Crystal; System; Method; Remark; Result
reaction Ru(tmm)(CO)3* + O* → Ru(tmm)(CO)2* + CO2* on Ru(10-15) precovered with 8.9 O per nm²; 1.69 nm² cell, tmm: trimethylenemethane; rev-vdW-DF2; "the layer has a lower arrangement that the search missed; the barrier may be far too high, as the path may not begin at the reactant's lowest pose; the layer rearranges into a higher form than its reference, and a lower one may exist; the search may have missed a lower arrangement of the layer; the barrier may be too low, as DFT didn't follow the whole path; DFT didn't follow the whole path"; "Ru-C bond length in the transition state (breaking bond) 2.01 Å; C–O distance in the transition state, forming bond 1.80 Å; TS imaginary mode frequency with a frozen slab (absolute value) 355 cm⁻¹; transition-state net Bader charge of the adsorbate -1.11 e; zero-point energy contribution to the forward activation barrier -0.03 eV"
formation of RuF4* and CH3CH(CH2)CH3* from Ru(CH3CH(CH2)CH3)F4* on RuAl(110) terminated by both Al and Ru atoms; -; rev-vdW-DF2; -; "Ru-C bond length in the transition state (breaking bond) 2.82 Å; TS imaginary mode frequency with a frozen slab (absolute value) 134 cm⁻¹; transition-state net Bader charge of the adsorbate -2.08 e; zero-point energy contribution to the forward activation barrier -0.05 eV"